amorphous (Si₀.₃₅Zr₀.₁₅Te₀.₅)O₂ was studied in r2SCAN+rVV10 (remark: a learned potential made the glass), where its mass density (ρ) equals 4.398 g cm⁻³, its modulus of elasticity in tension equals 53.9 GPa, its mean cation coordination number equals 4.29, its average bond length equals 1.871 Å and its energy of formation equals -2.11 eV per atom.

amorphous indium-tellurium-sulfur (7 at.% In, 76 at.% Te and 17 at.% S) was studied in r2SCAN+rVV10 (remark: a learned potential made the glass), where its mass density (ρ) equals 5.377 g cm⁻³, its modulus of elasticity in tension equals 20.0 GPa, its mean coordination equals 2.47, its average bond length equals 2.732 Å and its energy of formation equals 0.0118 eV per atom.

amorphous germanium-tellurium-sulfur (21 at.% Ge, 17 at.% Te and 62 at.% S) was studied in r2SCAN+rVV10 (remark: a learned potential made the glass), where its mass density (ρ) equals 3.195 g cm⁻³, its modulus of elasticity in tension equals 13.8 GPa, its mean coordination equals 2.42, its average bond length equals 2.284 Å and its energy of formation equals -0.147 eV per atom.

amorphous iron-nickel-phosphorus (71 at.% Fe, 13 at.% Ni and 16 at.% P) was studied in r2SCAN (remark: a learned potential made the glass), where its mass density (ρ) equals 7.345 g cm⁻³, its mean coordination equals 12.3, its average bond length equals 2.554 Å and its energy of formation equals -0.0861 eV per atom.

amorphous Zr-Si-Y-O (cation ratio Zr:Si:Y = 63:29:8) was studied in r2SCAN+rVV10 (remark: a learned potential made the glass), where its mass density (ρ) equals 4.546 g cm⁻³, its modulus of elasticity in tension equals 117 GPa, its mean cation coordination number equals 5.71, its average bond length equals 2.047 Å and its energy of formation equals -3.46 eV per atom.

amorphous Al94Si6 oxide was studied in r2SCAN+rVV10 (remark: a learned potential made the glass), where its mass density (ρ) equals 3.186 g cm⁻³, its modulus of elasticity in tension equals 162 GPa, its mean cation coordination number equals 4.68, its average bond length equals 1.810 Å and its energy of formation equals -3.21 eV per atom.

amorphous Al-Hf-Si-O (cation ratio Al:Hf:Si = 36:36:28) was studied in r2SCAN+rVV10 (remark: a learned potential made the glass), where its mass density (ρ) equals 5.398 g cm⁻³, its modulus of elasticity in tension equals 122 GPa, its mean cation coordination number equals 5.03, its average bond length equals 1.903 Å and its energy of formation equals -3.31 eV per atom.

amorphous iron-tantalum-boron (61 at.% Fe, 11 at.% Ta and 28 at.% B) was studied in r2SCAN (remark: a learned potential made the glass), where its mass density (ρ) equals 8.892 g cm⁻³, its mean coordination equals 12.0, its average bond length equals 2.472 Å and its energy of formation equals -0.0402 eV per atom.

amorphous Hf90Al10 oxynitride with 33% N was studied in r2SCAN+rVV10 (remark: a learned potential made the glass), where its mass density (ρ) equals 9.445 g cm⁻³, its modulus of elasticity in tension equals 172 GPa, its mean cation coordination number equals 5.89, its average bond length equals 2.108 Å and its energy of formation equals -2.99 eV per atom.

Within r2SCAN+rVV10, amorphous Al57Sr23Si12Na8 oxide (remark: a learned potential made the glass) is found to have a mass density (ρ) of 3.228 g cm⁻³, a modulus of elasticity in tension of 85.3 GPa, a mean cation coordination number of 4.87, an average bond length of 2.092 Å and an energy of formation of -3.18 eV per atom.

amorphous gallium-germanium-silicon-selenium (26 at.% Ga, 6 at.% Ge, 6 at.% Si and 62 at.% Se) was studied in r2SCAN+rVV10 (remark: a learned potential made the glass), where its mass density (ρ) equals 4.371 g cm⁻³, its modulus of elasticity in tension equals 25.8 GPa, its mean coordination equals 3.01, its average bond length equals 2.409 Å and its energy of formation equals -0.490 eV per atom.

amorphous Si-Al-K-P-O (cation ratio Si:Al:K:P = 45:25:16:14) was studied in r2SCAN+rVV10 (remark: a learned potential made the glass), where its mass density (ρ) equals 2.337 g cm⁻³, its modulus of elasticity in tension equals 56.6 GPa, its mean cation coordination number equals 4.60, its average bond length equals 1.986 Å and its energy of formation equals -2.90 eV per atom.

amorphous silver-antimony-tellurium-selenium (6 at.% Ag, 38 at.% Sb, 20 at.% Te and 36 at.% Se) was studied in r2SCAN+rVV10 (remark: a learned potential made the glass), where its mass density (ρ) equals 5.617 g cm⁻³, its modulus of elasticity in tension equals 21.1 GPa, its mean coordination equals 2.90, its average bond length equals 2.752 Å and its energy of formation equals -0.0981 eV per atom.

amorphous (Hf₀.₃₉Si₀.₃₃Zr₀.₂₈)O₂ was studied in r2SCAN+rVV10 (remark: a learned potential made the glass), where its mass density (ρ) equals 5.875 g cm⁻³, its modulus of elasticity in tension equals 109 GPa, its mean cation coordination number equals 5.45, its average bond length equals 1.991 Å and its energy of formation equals -3.42 eV per atom.

amorphous Hf₂₃.₈Si₁₄.₆O₃₀.₈N₃₀.₈ was studied in r2SCAN+rVV10 (remark: a learned potential made the glass), where its mass density (ρ) equals 7.362 g cm⁻³, its modulus of elasticity in tension equals 144 GPa, its mean cation coordination number equals 5.11, its average bond length equals 2.005 Å and its energy of formation equals -2.38 eV per atom.

amorphous Hf-Y-Sr-O (cation ratio Hf:Y:Sr = 54:36:10) was studied in r2SCAN+rVV10 (remark: a learned potential made the glass), where its mass density (ρ) equals 7.378 g cm⁻³, its modulus of elasticity in tension equals 127 GPa, its mean cation coordination number equals 6.36, its average bond length equals 2.224 Å and its energy of formation equals -3.76 eV per atom.

Within r2SCAN+rVV10, amorphous Si₂₃Mg₁₀.₄La₁₀O₂₆.₆N₃₀ (remark: a learned potential made the glass) is found to have a mass density (ρ) of 3.995 g cm⁻³, a modulus of elasticity in tension of 120 GPa, a mean cation coordination number of 4.77, an average bond length of 2.069 Å and an energy of formation of -2.16 eV per atom.

amorphous Hf60Sr33Ti7 oxide was studied in r2SCAN+rVV10 (remark: a learned potential made the glass), where its mass density (ρ) equals 7.253 g cm⁻³, its modulus of elasticity in tension equals 100 GPa, its mean cation coordination number equals 6.29, its average bond length equals 2.266 Å and its energy of formation equals -3.60 eV per atom.

Within r2SCAN, amorphous iron-cobalt-boron (40 at.% Fe, 39 at.% Co and 21 at.% B) (remark: a learned potential made the glass) is found to have a mass density (ρ) of 7.790 g cm⁻³, a mean coordination of 12.2, an average bond length of 2.436 Å and an energy of formation of 0.00922 eV per atom.

amorphous Hf₂₉.₈Al₇.₄O₄₇.₁N₁₅.₇ was studied in r2SCAN+rVV10 (remark: a learned potential made the glass), where its mass density (ρ) equals 8.688 g cm⁻³, its modulus of elasticity in tension equals 158 GPa, its mean cation coordination number equals 5.72, its average bond length equals 2.073 Å and its energy of formation equals -3.09 eV per atom.

Within r2SCAN+rVV10, amorphous Zn29Sn27In24Ga20 oxide (remark: a learned potential made the glass) is found to have a mass density (ρ) of 6.252 g cm⁻³, a modulus of elasticity in tension of 112 GPa, a mean cation coordination number of 5.17, an average bond length of 2.046 Å and an energy of formation of -1.77 eV per atom.

Within r2SCAN+rVV10, amorphous Sn62Al38 oxide (remark: a learned potential made the glass) is found to have a mass density (ρ) of 5.621 g cm⁻³, a modulus of elasticity in tension of 149 GPa, a mean cation coordination number of 5.45, an average bond length of 1.988 Å and an energy of formation of -2.23 eV per atom.

Within r2SCAN+rVV10, amorphous Hf₂₄.₇Y₁₁.₆O₅₇.₃N₆.₄ (remark: a learned potential made the glass) is found to have a mass density (ρ) of 8.244 g cm⁻³, a modulus of elasticity in tension of 148 GPa, a mean cation coordination number of 6.30, an average bond length of 2.179 Å and an energy of formation of -3.57 eV per atom.

Within r2SCAN+rVV10, amorphous B66K18Si16 oxide (remark: a learned potential made the glass) is found to have a mass density (ρ) of 2.124 g cm⁻³, a modulus of elasticity in tension of 28.8 GPa, a mean cation coordination number of 4.18, an average bond length of 1.949 Å and an energy of formation of -2.60 eV per atom.